Computed values

* gas-phase reaction AlMe2(NiPr2) → AlMe2 + NiPr2: CCSD(T)//PBE0-D3(BJ) (remark: not checked against measurements) bond dissociation enthalpy at 298 K 392.7 kJ/mol
* H₂F₃⁻-induced splitting of SiF₃-OSiH₃ (SiO₂ model cluster) at its Si–O bond under aqueous conditions, 3 added explicit waters, c(etchant) = 1 mol/L, associative path instead of the lowest path located: LC-ωPBE-D3(BJ)/SMD//B3LYP-D4 (remark: this method missed its lab check) Gibbs energy barrier at 25 °C (largest rise from the reactants or any minimum reached first) 33.7 kJ/mol
* hexagonal BN, arsenic atom occupying a nitrogen lattice site (As_N), using elemental reference phases for the atomic chemical potentials: r2SCAN+rVV10 with HSE06 band edges (remark: not converged with the cell's size; not checked against measurements) formation energy with Fermi level in mid gap 6.77 eV, most stable charge with Fermi level in mid gap 0.00 e
* MoSi₂ (I4/mmm), germanium diffusion by exchange with a vacancy, substituting for Si, as a complex with a vacant Si site: r2SCAN (remark: not checked against measurements; may not be converged with the cell's size) solute-vacancy binding energy (positive if they attract) 0.22 eV
* PdSi (Pnma), off-center O on Pd's site: r2SCAN (remark: not checked against measurements) formation energy relative to that of O's most stable site (extreme Pd-rich limit, where a native defect costs no energy) 0.35 eV, formation energy relative to that of O's most stable site (extreme Si-rich limit, where a native defect costs no energy) 0.00 eV, formation energy relative to that of O's most stable site (chemical potentials midway between their two extremes) 0.00 eV
* InGaZnO₄ in a low-density amorphous state at 5.53 g/cm³, O atom (bonded to 2 In and 2 Zn; 2.80 Å from the defect) at an O vacancy (charge 0; the missing O was bonded to 1 In, 1 Ga and 1 Zn; nearest metals Ga at 1.6 Å, In at 1.8 Å, Zn at 1.9 Å, Zn at 3.1 Å and Zn at 3.1 Å): LAK on r2SCAN geometries (remark: such values missed their lab check; a learned potential made the glass; includes a lasting rearrangement of the glass) quadrupole coupling C_Q of ¹⁷O 1.73 MHz
* free-standing (100) slab of monoclinic (P21/c) Hf₀.₅Zr₀.₅O₂ with 6 cation layers, layer-by-layer Hf/Zr alternation, 1 O per surface exchanged for F (2 F per O) in a 27 Å² cell: r2SCAN+rVV10 (remark: not checked against measurements; the k-mesh can miss a band edge) ionisation energy (face with the higher vacuum level) 9.10 eV, ionisation energy (face with the lower vacuum level) 8.99 eV, electron affinity (face with the higher vacuum level) 4.72 eV, electron affinity (face with the lower vacuum level) 4.61 eV, calculated band gap (counting any surface states) 4.38 eV
* clean Mo(110) surface, Mo atom (in Cl3MoO; bonded to O and 3 Cl, and to 3 Mo of the surface) of the adsorbed product of the step MoOCl4 → MoOCl3* + Cl*, 0.89 nm⁻² coverage: RPBE ΔSCF on r2SCAN+rVV10 geometries (remark: its lab check passed, but had no case like this; the product may have lower forms; less sure for a transition metal in a compound) core-level Mo 3d5/2 binding energy (from the Fermi level, calibrated to one measured line) 228.52 eV, core-level Mo 3d5/2 binding-energy shift (relative to the substrate's own line) 0.63 eV
* perovskite superlattice with SrTiO₃ and CaTiO₃ layered parallel to the (111) plane, 1 and 1 cation planes in turn, stress-free, space group Pmn21, pseudocubic axes a ≤ b ≤ c: LDA (remark: not checked against measurements; omits the quantum motion that keeps real SrTiO3 non-polar) mean polar displacement of Ti along a 0.000 Å, mean polar displacement of Ti along b 0.026 Å, mean polar displacement of Ti along c 0.026 Å
* H2 adsorbed on hydroxylated wurtzite ZnO(0001), with 5.6 bridging OH per nm², coverage 0.92 per nm², intact: r2SCAN+rVV10 (remark: the slab has an unscreened polarization field) shortest nonbonded distance from adsorbate H to surface Zn 2.86 Å, largest change in H-H bond length on adsorption 0.007 Å
* single Sb atom on Se-deficient freestanding monolayer GaSe, one Se atom removed from the top surface: r2SCAN+rVV10 (remark: not checked against measurements; may not be converged) barrier to pass through the sheet from where it lands (from above) 3.95 eV, barrier to pass through the sheet from where it lands (from below) 0.71 eV
* the reaction NH* + O* → OH* + N* on Al/Ir-terminated IrAl(110): rev-vdW-DF2 (remark: not checked against measurements) reaction energy (each species adsorbed separately) 0.81 eV
* formation of cyclo[CH(SiH)CHCHCHCH]* and H* from cyclo[CH(SiH₂)CHCHCHCH]* on the Si termination of PtSi(011) (lattice constants b < a < c): harmonic transition-state theory on RPBE//rev-vdW-DF2 (remark: the barrier may be too low, as DFT didn't follow the whole path) log10 of the forward rate constant in s⁻¹ (200 °C) 6.1, log10 of the forward rate constant in s⁻¹ (300 °C) 7.3, log10 of the forward rate constant in s⁻¹ (400 °C) 8.2, log10 of the backward rate constant in s⁻¹ (300 °C, per site at unit coverages) 4.5
* isolated Co⁰–Nb⁰ atom pair, lowest electronic state found, head-on collision, vs. center-of-mass energy: scalar-relativistic CCSD(T) (remark: not checked against measurements) distance of closest approach (at 100 eV) 0.996 Å, distance of closest approach (at 300 eV) 0.796 Å, distance of closest approach (at 1000 eV) 0.598 Å, distance of closest approach (at 3000 eV) 0.4174 Å
* amorphous phase of SiO₂, one Ar atom, most favorable site in one cell, center to nearest glass atom 3.05 Å before insertion, shortest contact after insertion 3.10 Å for Ar–O: r2SCAN on r2SCAN+rVV10 geometries (remark: not checked against measurements; a learned potential made the glass) solution energy (from the free gas, negative if bound) -0.01 eV
* CdTe (F-43m), under [111] uniaxial tensile stress: r2SCAN stiffness of the softest long-wavelength acoustic wave (at 15% tensile strain) 5.1 GPa